DFT results

## Ru(0001)-(2×2) with 0.25 ML of O in hcp sites, C atom (in C6H18N3Ti; bonded to 3 H and N; one of 6 alike) of the adsorbed product of the step Ti(NMe2)4 → Ti(NMe2)3* + NMe2*, coverage 0.99 per nm²
r2SCAN+rVV10 results
remark: the product may have lower forms
shortest bond length C-H: 1.09 Å
longest bond length C-H: 1.10 Å
bond length C-N: 1.44 Å
height above the adsorbate-free surface's top heavy atom: 4.4 Å